Computed values

## Ni$_3$MoGe$_2$Si$_2$ (Amm2)
SevenNet-0 (machine-learned potential) results
formation energy: -0.33 eV/atom